Calculated properties

With PBEsol, we obtain for a neutral Al-on-In antisite (site 1 of 3) in In3Al2P3As2 in Cm (30-atom cell) a mean outward relaxation of the nearest neighbours around the defect of -0.134 Å and a largest atomic shift in the host crystal of 0.160 Å. Calculations on a neutral vacancy on the Ir sublattice in IrCu in R-3m (periodic cell with 32 atoms) with PBEsol yield a mean outward relaxation of the nearest neighbours around the defect of -0.031 Å and a largest atomic shift in the host crystal of 0.067 Å.